Simulation summary

PBEsol run on Ti6O [P-31m], r2SCAN structure finished: Sharvin conductance per unit area through the (0001) plane = 0.479 ×10¹⁵ S/m², Sharvin conductance per unit area through the (10-10) plane = 0.307 ×10¹⁵ S/m², Sharvin conductance per unit area through the (11-20) plane = 0.310 ×10¹⁵ S/m², Sharvin conductance per unit area through the (10-11) plane = 0.435 ×10¹⁵ S/m²
HSE06 run on SrCd2 [Imma, no. 74], r2SCAN-relaxed structure, a < b < c finished: Sharvin conductance per unit area through the (001) plane = 0.376 ×10¹⁵ S/m², Sharvin conductance per unit area through the (100) plane = 0.389 ×10¹⁵ S/m², Sharvin conductance per unit area through the (010) plane = 0.370 ×10¹⁵ S/m², Sharvin conductance per unit area through the (110) plane = 0.382 ×10¹⁵ S/m², Sharvin conductance per unit area through the (101) plane = 0.389 ×10¹⁵ S/m², Sharvin conductance per unit area through the (011) plane = 0.376 ×10¹⁵ S/m²
LAK run on B2 AuCd [Pm-3m], r2SCAN structure (remark: the lattice has imaginary phonons at 295 K in one or more functionals) finished: Sharvin conductance per unit area through the (001) plane = 0.808 ×10¹⁵ S/m², Sharvin conductance per unit area through the (110) plane = 0.793 ×10¹⁵ S/m², Sharvin conductance per unit area through the (111) plane = 0.825 ×10¹⁵ S/m²
r2SCAN run on CaNi2P2 [I4/mmm] (remark: not checked against measurements) finished: Sharvin conductance per unit area through the (001) plane = 0.665 ×10¹⁵ S/m², Sharvin conductance per unit area through the (100) plane = 0.572 ×10¹⁵ S/m², Sharvin conductance per unit area through the (110) plane = 0.570 ×10¹⁵ S/m², Sharvin conductance per unit area through the (101) plane = 0.593 ×10¹⁵ S/m², Sharvin conductance per unit area through the (111) plane = 0.574 ×10¹⁵ S/m², average Sharvin conductance per unit area over all plane orientations = 0.611 ×10¹⁵ S/m²